Simulation summary

Task: estimate the r²SCAN result for BeCd5Te6 (R3).
Answer: static dielectric constant 10.4

Q: What does GGA-PBEsol give for BeCdGeS₃O (P1, #1)?
A: The static dielectric constant is 10.0.

Task: estimate the GGA-PBEsol result for Au₂AsPO₈ (C2, #5) (+3.6% axial strain along [010] at fixed cross-section).
Answer: static dielectric constant 6.0

Task: estimate the r²SCAN result for 18R-zinc sulfide (R3m, #160).
Answer: static dielectric constant 8.5
In the lab, ZnS (sphalerite, F-43m) shows a static permittivity of 8.3 (mineral).

Q: What does GGA-PBEsol give for ordered In₀.₂₅Al₀.₇₅Sb (I4̄2m, #121) (-2% (100) biaxial strain) (remark: doubtful)?
A: The static dielectric constant is 14.4.

Q: What does GGA-PBEsol give for CaTi2O4-type magnesium aluminate (+0.5% axial strain in the [001] direction)?
A: The static dielectric constant is 14.7.
Experimentally, unstrained MgAl2O4 (spinel, Fd-3m) has a static permittivity of 8.2 (ceramic, at 1 kHz).

Task: estimate the GGA-PBEsol result for CsK2Br3 (Immm) (at 4 GPa).
Answer: static dielectric constant 4.7

Task: estimate the GGA-PBEsol result for Na2TeO4 (I-42m).
Answer: static dielectric constant 4.3